Computed values

When Cu6 cluster on Ti(0001) (most stable configuration found, no reaction with the surface) is calculated with GGA-PBEsol (remark: the same calculation in r2SCAN+rVV10 missed its lab check; the program warned about an electronic state; the slab's magnetism may be an artefact), the binding energy per atom relative to isolated adatoms (positive = bound) is 0.22 eV, the E_f/atom, referenced to the bulk metal is -0.03 eV, the binding energy per atom relative to free atoms (positive = bound) is 4.10 eV, the fragmentation energy into adsorbed clusters of 4 and 2 atoms is 0.27 eV and the fragmentation energy into adsorbed clusters of 3 and 3 atoms is 0.34 eV.